Calculated properties

Compound	Space group	System	Functional	Remark	Result
Pt-Fe-Ni compound PtFe6Ni7	P4/mmm	under 1.5 GPa	r2SCAN meta-GGA	-	volume 11.4 Å^3/atom
GaInS2Se	Cmc21	-	rev-vdW-DF2	-	me* 0.15 m0
Hg5S2Se2Te	C2/m	in the Pb5S2Se2Te lattice	r2SCAN meta-GGA	doubtful: a control may not isolate what it is meant to, or may not be quite as described	D(E) averaged from about 0.2 eV below to about 0.2 eV above EF 0.162 states/eV per atom
Li2SrSiTe4	I222	-	GGA-PBEsol	-	lowest zone-centre optic mode frequency (negative when imaginary) 46.92 cm⁻¹